Simulation summary

Calculations on missing oxygen atom in the amorphous InGaZnO4 network (avg. over O positions bonded to 3 Ga) with r2SCAN (remark: a learned potential made the glass; not checked against measurements) yield an energy offset from the mean O site, q = +2 of 0.05 eV.

With r2SCAN, we obtain for H_i in a-In-Ga-Zn-O (In:Ga:Zn = 3:1:1) (avg. over O positions bonded to 3 In) (remark: a learned potential made the glass; not checked against measurements) an energy offset from the mean O site, q = +1 of -0.26 eV.